DFT results

Crystal; Symmetry; System; Functional; Remark; Mean electron mass [electron masses]
SnGeS2Se2; P21/m, No. 11; -; r2SCAN meta-GGA; doubtful; 0.38
alpha-gallium phosphate; P3121, No. 152; -; DFT-LDA; -; 0.50
ScAlSi2O7; C2; -; DFT (PBE); -; 1.72
Zn2BeCd2Mg3S8; Cmm2, No. 35; -; DFT (PBE); -; 0.22
KCs5Te2H2; I4/mmm, No. 139; -; PBE+D3(BJ); -; 0.41
Hf3ZrS4Se4; P3m1; -; PBE+D3(BJ); -; 0.50
ordered GaTe0.5Se0.5; P63mc, No. 186; isolated sheet, 2 layers thick; DFT-LDA; doubtful; 0.13
WHfO5; Pm, No. 6; -; DFT (PBEsol); -; 0.62